First-principles data

DFT-LDA gives CoAl2 [Cmcm] a density of states within about 0.2 eV of the Fermi energy of 0.463 states/eV per atom.

optB86b-vdW predicts that TaIrZn [Imm2] (at the lattice parameters of TaIrAu) has a density of states within about 0.2 eV of the Fermi energy of 0.754 states/eV per atom and an average v_F of 3.571 10⁵ m/s.

DFT-LDA predicts that VWRh6 [P4/mmm] has a density of states within about 0.2 eV of the Fermi energy of 0.667 states/eV per atom.

MS2 gives HfTiAg [P4/nmm] a density of states within about 0.2 eV of the Fermi energy of 0.680 states/eV per atom.

MS2 gives Rh2AuAl [P4/mmm] a density of states within about 0.2 eV of the Fermi energy of 0.895 states/eV per atom and an average v_F of 3.086 10⁵ m/s.

AM05 gives alpha-Pt2Si (under uniaxial strain of +1% in the [001] direction) a density of states within about 0.2 eV of the Fermi energy of 0.243 states/eV per atom, an average v_F of 10.80 10⁵ m/s, a total energy per atom referenced to zero strain of 0.903 meV per atom and a tension-positive uniaxial stress of 1.933 GPa.

GGA-PBEsol gives NbMoS3Se [P3m1] a density of states within about 0.2 eV of the Fermi energy of 0.503 states/eV per atom.

DFT-LDA gives VMn3Sn2C2 [P3m1] (at the lattice parameters of VMn3Ga2C2) (remark: doubtful) a density of states within about 0.2 eV of the Fermi energy of 0.667 states/eV per atom, a spin polarization ratio near the Fermi energy of -19.07 % and a largest local magnetic moment (spin contribution) of 1.627 μ_B.